Calculations on Co2Zn2Ga (P4/mbm) with r2SCAN with spin–orbit coupling yield a MAE/V of -0.069 MJ/m³ and a MCA energy of -0.014 meV per magnetic atom.

Calculations on CrTaO4 (Cmmm) with r2SCAN with spin–orbit coupling yield a MAE/V of 0.16 MJ/m³ and a MCA energy of 0.063 meV per magnetic atom.

With r2SCAN with spin–orbit coupling, we obtain for AgPd8V2 (C2/m, monoclinic) a MAE/V of 0.40 MJ/m³, a MCA energy of 0.20 meV per magnetic atom, a μ₀H_K of 3.9 T, a dimensionless magnetic hardness (κ) of 2.72 and an upper bound on (BH)_max of 14 kJ/m³.

Calculations on Pt2Co (I4/mmm, tetragonal) with r2SCAN with spin–orbit coupling yield a MAE/V of -1.58 MJ/m³ and a MCA energy of -0.41 meV per magnetic atom.

With r2SCAN with spin–orbit coupling, we obtain for CoFeY2Si2 (P-4m2, tetragonal) a MAE/V of 0.12 MJ/m³ and a MCA energy of 0.041 meV per magnetic atom.

Calculations on NbCoRhIr (Pmmm) with r2SCAN with spin–orbit coupling yield a MAE/V of 0.094 MJ/m³ and a MCA energy of 0.033 meV per magnetic atom.

With r2SCAN with spin–orbit coupling, we obtain for Hf2FeAg (P4/mmm) a MAE/V of -1.84 MJ/m³ and a MCA energy of -0.82 meV per magnetic atom.

Calculations on Pd9FeNb2 (P4/mmm, tetragonal) with r2SCAN with spin–orbit coupling yield a MAE/V of 0.28 MJ/m³ and a MCA energy of 0.32 meV per magnetic atom.

Calculations on MnMg7 (P-6m2, hexagonal) with r2SCAN with spin–orbit coupling yield a MAE/V of 0.013 MJ/m³, a MCA energy of 0.014 meV per magnetic atom, a μ₀H_K of 0.11 T and a dimensionless magnetic hardness (κ) of 0.44.

Calculations on AgPtPd2 (R-3m, rhombohedral) with r2SCAN with spin–orbit coupling yield a MAE/V of -2.30 MJ/m³ and a MCA energy of -0.30 meV per magnetic atom.

With r2SCAN with spin–orbit coupling, we obtain for ScCoRu (Imma) a MAE/V of 0.18 MJ/m³ and a MCA energy of 0.049 meV per magnetic atom.

Calculations on CoFe3 (P2/m, monoclinic) with r2SCAN with spin–orbit coupling yield a MAE/V of 0.049 MJ/m³, a MCA energy of 0.0035 meV per magnetic atom, a μ₀H_K of 0.049 T, a dimensionless magnetic hardness (κ) of 0.10 and an upper bound on (BH)_max of 95 kJ/m³.

With r2SCAN with spin–orbit coupling, we obtain for CuPt3Ni12 (P4/mmm, tetragonal) a MAE/V of 0.40 MJ/m³, a MCA energy of 0.038 meV per magnetic atom, a μ₀H_K of 1.5 T, a dimensionless magnetic hardness (κ) of 1.09 and an upper bound on (BH)_max of 84 kJ/m³.

Calculations on Pt4PdNi (P4/mmm, tetragonal) with r2SCAN with spin–orbit coupling yield a MAE/V of -2.28 MJ/m³ and a MCA energy of -1.2 meV per magnetic atom.

Calculations on SnCo2Sc6 (Immm, orthorhombic) with r2SCAN with spin–orbit coupling yield a MAE/V of 0.0037 MJ/m³ and a MCA energy of 0.0042 meV per magnetic atom.

With r2SCAN with spin–orbit coupling, we obtain for Pt13Ni3 (Amm2, orthorhombic) a MAE/V of 0.48 MJ/m³, a MCA energy of 0.23 meV per magnetic atom, a μ₀H_K of 3.5 T, a dimensionless magnetic hardness (κ) of 2.29 and an upper bound on (BH)_max of 23 kJ/m³.

With r2SCAN with spin–orbit coupling, we obtain for Co5GaAl4 (P4/mmm) a MAE/V of 0.13 MJ/m³ and a MCA energy of 0.018 meV per magnetic atom.

Calculations on NiRh2Ir3 (C2/c) with r2SCAN with spin–orbit coupling yield a MAE/V of 0.32 MJ/m³, a MCA energy of 0.16 meV per magnetic atom, a μ₀H_K of 3.2 T, a dimensionless magnetic hardness (κ) of 2.52 and an upper bound on (BH)_max of 13 kJ/m³.

With r2SCAN with spin–orbit coupling, we obtain for Ir5MnNb2 (Amm2, orthorhombic) a MAE/V of 3.03 MJ/m³ and a MCA energy of 2.2 meV per magnetic atom.

Calculations on MnHfAs (Pnma, orthorhombic) with r2SCAN with spin–orbit coupling yield a MAE/V of 0.84 MJ/m³ and a MCA energy of 0.25 meV per magnetic atom.

Calculations on Ti6MnGe2 (P-62m) with r2SCAN with spin–orbit coupling yield a MAE/V of -0.029 MJ/m³ and a MCA energy of -0.026 meV per magnetic atom.

With r2SCAN with spin–orbit coupling, we obtain for Ni3Pt4Zn (I4/mmm) a MAE/V of -8.04 MJ/m³ and a MCA energy of -1.8 meV per magnetic atom.

With r2SCAN with spin–orbit coupling, we obtain for FeInAs2O8 (I-4m2, tetragonal) a MAE/V of 0.017 MJ/m³ and a MCA energy of 0.015 meV per magnetic atom.

With r2SCAN with spin–orbit coupling, we obtain for Pt3Rh2V3 (Immm, orthorhombic) a MAE/V of 1.09 MJ/m³ and a MCA energy of 0.26 meV per magnetic atom.

With r2SCAN with spin–orbit coupling, we obtain for Co3Ga4 (R-3m) a MAE/V of 0.53 MJ/m³ and a MCA energy of 0.099 meV per magnetic atom.

With r2SCAN with spin–orbit coupling, we obtain for InCrSe2 (R3m) a MAE/V of 0.23 MJ/m³, a MCA energy of 0.13 meV per magnetic atom, a μ₀H_K of 1.5 T, a dimensionless magnetic hardness (κ) of 1.39 and an upper bound on (BH)_max of 30 kJ/m³.

Calculations on Eu2H2IBr (P4mm, tetragonal) with r2SCAN with spin–orbit coupling yield a MAE/V of 1.31 MJ/m³, a MCA energy of 0.55 meV per magnetic atom, a μ₀H_K of 2.7 T, a dimensionless magnetic hardness (κ) of 1.05 and an upper bound on (BH)_max of 296 kJ/m³.

With r2SCAN with spin–orbit coupling, we obtain for ZrCo2Cu (P4/mmm) a MAE/V of -0.37 MJ/m³ and a MCA energy of -0.060 meV per magnetic atom.

With r2SCAN with spin–orbit coupling, we obtain for Y2NbMnSi2 (P-4m2) a MAE/V of 0.23 MJ/m³, a MCA energy of 0.17 meV per magnetic atom, a μ₀H_K of 1.8 T, a dimensionless magnetic hardness (κ) of 1.66 and an upper bound on (BH)_max of 21 kJ/m³.

With r2SCAN with spin–orbit coupling, we obtain for Co8W (I4/mmm, tetragonal) a MAE/V of -3.83 MJ/m³ and a MCA energy of -0.30 meV per magnetic atom.

Calculations on PtRhFeTi (I-4m2, tetragonal) with r2SCAN with spin–orbit coupling yield a MAE/V of -0.081 MJ/m³ and a MCA energy of -0.029 meV per magnetic atom.

With r2SCAN with spin–orbit coupling, we obtain for Mn2BaGe2 (I4/mmm, tetragonal) a MAE/V of 0.36 MJ/m³ and a MCA energy of 0.12 meV per magnetic atom.